DFT results

GeSi2Se6 (space group C2/c) by HSE06 => theoretical smallest direct gap 2.08 eV
α-NaFeO2-type SrHfN2 by HSE06 => theoretical smallest direct gap 1.86 eV